DFT results

At the DFT-PBEsol level, MnCoPtNi (Pmm2) (-0.5% biaxial strain in the (100) plane) shows a mean atomic volume of 12 Å³ per atom.